Computed values

- zinc-blende SiC, Cl-for-C substitution, 3C polytype, charge +2, spin 1/2, about Td symmetry, nucleus: C with 4 Si at 1.88 to 1.89 Å, 3.27 Å from the atom with the most spin, mean of 12 alike: HSE06 (remark: the cell is far too small for this state) A(¹³C) principal value (smallest in magnitude) 2.75 MHz, ¹³C hyperfine tensor eigenvalue with the second-largest absolute value 2.81 MHz, largest-magnitude principal value of the ¹³C hyperfine tensor 2.84 MHz, core contribution to A_iso(¹³C) 0.30 MHz
- β-Ga2O3 (C2/m), C on O's site next to F on O's site, charge 0, spin 1/2, on the O site with 3 Ga at a mean 1.91 Å and the O site with 3 Ga at a mean 1.87 Å, about C1 symmetry, nucleus: C with 3 Ga at 1.87 to 1.89 Å, part of the defect and with the most spin: HSE06 (remark: this charge is never the stable one) A(¹³C) principal value (smallest in magnitude) 8.70 MHz, ¹³C hyperfine tensor eigenvalue with the second-largest absolute value 9.28 MHz, largest-magnitude principal value of the ¹³C hyperfine tensor 220 MHz, core contribution to A_iso(¹³C) -82.3 MHz
- diamond cubic Si (Fd-3m), C on Si's site next to interstitial F, charge 0, spin 1/2, about Cs symmetry, nucleus: C with 4 Si at 1.95 to 2.01 Å, part of the defect, 1.95 Å from the atom with the most spin: HSE06 (remark: this charge is never the stable one; probably depends on the cell's size) A(¹³C) principal value (smallest in magnitude) 85.7 MHz, ¹³C hyperfine tensor eigenvalue with the second-largest absolute value 86.4 MHz, largest-magnitude principal value of the ¹³C hyperfine tensor 88.0 MHz, core contribution to A_iso(¹³C) 1.69 MHz
- cubic diamond (C), Mg at a substitutional site, charge 0, spin 1, about C3v symmetry, nucleus: C with 4 C at 1.53 to 1.55 Å, 2.3 Å from the atom with the most spin, mean of 9 alike: HSE06 A(¹³C) principal value (smallest in magnitude) 10.7 MHz, ¹³C hyperfine tensor eigenvalue with the second-largest absolute value 10.8 MHz, largest-magnitude principal value of the ¹³C hyperfine tensor 18.2 MHz, core contribution to A_iso(¹³C) -2.33 MHz
- β-Si3N4, C–O complex (C_Si–O_N), charge -2, spin 1/2, on the N site with 3 Si at a mean 1.74 Å, about C1 symmetry, nucleus: C with 2 N at 1.45 to 1.46 Å and 1 Si at 1.95 Å, part of the defect and with the most spin: HSE06 A(¹³C) principal value (smallest in magnitude) 99.5 MHz, ¹³C hyperfine tensor eigenvalue with the second-largest absolute value 100 MHz, largest-magnitude principal value of the ¹³C hyperfine tensor 330 MHz, core contribution to A_iso(¹³C) -88.9 MHz
- wurtzite AlN (P63mc), interstitial C, charge +3, spin 1/2, about C3v symmetry, nucleus: C with 3 N at 1.46 to 1.47 Å and 3 Al at 2.24 to 2.25 Å, part of the defect and with the most spin: HSE06 (remark: this charge is never the stable one; a lower, rearranged state exists) A(¹³C) principal value (smallest in magnitude) 220 MHz, ¹³C hyperfine tensor eigenvalue with the second-largest absolute value 220 MHz, largest-magnitude principal value of the ¹³C hyperfine tensor 393 MHz, core contribution to A_iso(¹³C) -62.0 MHz